| Formula | Case | Functional | Remark | Result |
|---|---|---|---|---|
| amorphous Ga-Zn oxide (Ga:Zn = 2:1) | O atom (neighbours Ga at 1.83 Å (which has 4 O), Ga at 1.88 Å (5 O), Ga at 1.91 Å (4 O); 3.2 Å from the defect) at an O vacancy (charge 0; the missing O was bonded to 2 Ga and 1 Zn; nearest metals Ga at 1.5 Å, Ga at 1.6 Å, Zn at 3.3 Å, Ga at 3.3 Å and Ga at 3.5 Å), 1 eV broadening, energy scale calibrated to ZnO's measured peak | r2SCAN with a full core hole | such values missed their lab check; a learned potential made the glass | O K-edge onset energy (σ = 0.25 Mb) 532.98 eV; O K-edge absorption centroid position in the 528–548 eV window 539.26 eV; oxygen K-edge absorption peak energy (1st of 2 peaks) 534.6 eV; O K-edge photoabsorption peak location (no. 2 of 2) 538.0 eV |
| amorphous In-Ga-Zn oxide (In:Ga:Zn = 2:3:1) | O atom (neighbours Ga at 1.86 Å (which has 5 O), Ga at 1.87 Å (4 O), Ga at 1.93 Å (5 O)), defect-free, quenched sample 4, 1 eV broadening, energy scale calibrated to ZnO's measured peak | r2SCAN with half a core hole | such values missed their lab check; a learned potential made the glass | O K-edge onset energy (σ = 0.25 Mb) 533.61 eV; O K-edge absorption centroid position in the 528–548 eV window 539.13 eV; oxygen K-edge absorption peak energy (1st of 2 peaks) 538.4 eV; O K-edge photoabsorption peak location (no. 2 of 2) 542.2 eV |
| a-InZnO (In:Zn = 5:1) | O atom (neighbours Zn at 2.11 Å (which has 5 O), In at 2.14 Å (6 O), In at 2.16 Å (5 O), In at 2.23 Å (6 O)), defect-free, melt-quenched sample 6, broadened by 1 eV, energy scale aligned to the experimental peak of ZnO | r2SCAN with half a core hole | such values missed their lab check; a learned potential made the glass | O K-edge onset energy (σ = 0.25 Mb) 531.43 eV; O K-edge absorption centroid position in the 528–548 eV window 538.30 eV; oxygen K-edge absorption peak energy (1st of 3 peaks) 533.6 eV; O K-edge photoabsorption peak location (no. 2 of 3) 537.7 eV; O K-edge absorption peak energy (3rd of 3 peaks) 543.1 eV |
| amorphous In-Ga oxide (In:Ga = 3:1) | O atom (neighbours Ga at 1.85 Å (which has 5 O), In at 2.11 Å (6 O), In at 2.21 Å (7 O), In at 2.26 Å (5 O)), defect-free, quenched sample 8, 1 eV broadening, energy scale calibrated to ZnO's measured peak | LAK with a full core hole on r2SCAN geometries | such values missed their lab check; a learned potential made the glass | O K-edge onset energy (σ = 0.25 Mb) 532.41 eV; O K-edge absorption centroid position in the 528–548 eV window 538.48 eV; oxygen K-edge absorption peak energy (1st of 3 peaks) 534.1 eV; O K-edge photoabsorption peak location (no. 2 of 3) 537.7 eV; O K-edge absorption peak energy (3rd of 3 peaks) 541.0 eV |